DFT (PBEsol) run on amorphous SiO₂ with 4.1 OH/nm², band of the O-H stretch of weakly hydrogen-bonded OH bonded to Si (one mode per cell) at the reacting site after the step O-H* + SiH3(NiPr2) → O-SiH3* + HNiPr2, cell area 1.5 nm² (remark: one small patch, and a learned potential made the glass; the product may have lower forms) finished: average interatomic distance in the bonds that stretch = 0.979 Å